DFT results

* the aqueous equilibrium [Fe(C2O4)(H2O)4]⁺ + C2O4²⁻ ⇌ [Fe(C2O4)2(H2O)2]⁻ + 2 H2O, ligand, in any protonation state: oxalate: PBE0-D3(BJ)/SMD//B3LYP-D4 with 12 explicit outer waters (remark: the same calculation in ωB97M-V/SMD missed its lab check; the method's mean absolute error on like measurements is 2.2 log units) base-10 logarithm of the binding constant K at 25 °C 9.7
* the reaction Zn(N(CH3)2)(C2H5)* → Zn(N(CH3)2)* + C2H5* on W(110): rev-vdW-DF2 zinc-carbon distance in the activated complex (bond being broken) 2.67 angstrom, ν_imag of the transition state (magnitude, slab frozen) 182 cm-1, net charge on the adsorbate at the saddle point (Bader partitioning) -0.71 e, zero-point vibrational energy correction to the forward reaction barrier -0.05 eV
* gas-phase oxidative addition WCp2 + HCl → WHCp2Cl: transition-state theory with Eckart tunneling on ωB97M-V//ωB97X-D3(BJ) (remark: this method missed its lab check on rates; needs a change of spin, so may be far slower; overstated, as the saddle lies below the reactants; may be far slower at low pressure; strong spin-orbit coupling is left out) base-10 logarithm of the probability of reaction per collision on the triplet surface at 100 °C in the high-pressure limit -2.9, base-10 logarithm of the probability of reaction per collision on the triplet surface at 200 °C in the high-pressure limit -3.1, base-10 logarithm of the probability of reaction per collision on the triplet surface at 300 °C in the high-pressure limit -3.3, base-10 logarithm of the probability of reaction per collision on the triplet surface at 400 °C in the high-pressure limit -3.3
* a-InGaZnO (In:Ga:Zn = 2:1:2), Zn atom (neighbours O at 1.93, 2.01 and 2.03 Å; H at 1.67 Å; nearest metal Zn at 2.74 Å; 1.67 Å from the defect) at an O vacancy holding one H (charge +1; as H on metal; the missing O was bonded to 1 In, 1 Ga and 2 Zn; nearest metals Zn at 2.0 Å, Zn at 2.0 Å, Ga at 2.2 Å, In at 2.9 Å and Zn at 3.1 Å): r2SCAN meta-GGA (remark: such values missed their lab check; a learned potential made the glass; includes a lasting rearrangement of the glass) C_Q(⁶⁷Zn) 23.0 MHz, electric-field-gradient (EFG) asymmetry η 0.34
* c-AsB, vacancy on the boron sublattice (VB), charge -3, atom: As with 3 B at 2.07 to 2.08 Å, 2.0 Å from the defect: HSE06 ΔSCF on r²SCAN geometries (remark: such values missed their lab check) binding-energy shift of the As 3d photoemission peak from its position in the defect-free material -2.60 eV
* amorphous TiO2 with 4.1 OH per nm², reaction [C6H6N]* + TiCl4 → Cl* + [C6H6N]TiCl3 at a full inhibitor layer of aniline (bound by aniline + OH* → C6H6N* + H2O; 2.7 per nm²), less one molecule per cell,, 1.46 nm² cell, gas at 10 Pa: transition-state theory on HSE06-D3(BJ)//r²SCAN+rVV10 (remark: not checked against measurements; from a constrained structure, not a true saddle; in the adsorbed product the ligand only bridges to the surface; one patch of a glass that a learned potential made; the products lie above the transition state; with estimated vibrations) common logarithm of the net per-site reaction rate in s⁻¹ at 150 °C, competition from other reactions ignored -9.6, common logarithm of the net per-site reaction rate in s⁻¹ at 250 °C, competition from other reactions ignored -4.2, common logarithm of the net per-site reaction rate in s⁻¹ at 350 °C, competition from other reactions ignored -0.6
* cleavage of the Si-O bond in the hydrogen silsesquioxane model cluster SiH(OSiH3)2-OSiH3 by aqueous OH⁻, with 3 extra explicit water molecules and 1 M etchant, via an associative route: r²SCAN-D4/SMD//B3LYP-D4 (remark: this method missed its lab check; the change with temperature is unreliable) base-10 logarithm of the per-bond Eyring rate in s⁻¹ at 80 °C and an etchant concentration of 1 mol L⁻¹ 5.9
* Pmmn Cu3Al(100) with one adsorbed F atom per cell, 92 Å² surface cell, with the a axis shorter than b: PBEsol + Boltzmann transport (remark: the same calculation in r2SCAN missed its lab check on pure metals) diffuse scattering fraction 1 - p (0 for specular scattering) 0.240, resistivity increase due to surface scattering times film thickness, per surface, for thick films, averaged over the direction of current flow 3.87 μΩ cm nm, resistivity increase due to surface scattering times film thickness, per surface, for thick films carrying current along [001] 3.64 μΩ cm nm, resistivity increase due to surface scattering times film thickness, per surface, for thick films carrying current along [010] 4.10 μΩ cm nm, cross section for diffuse scattering per defect 12.8 Å², surface-defect resistivity increase times thickness, referred to the clean surface, per 1 nm⁻² of defects 2.07 μΩ cm nm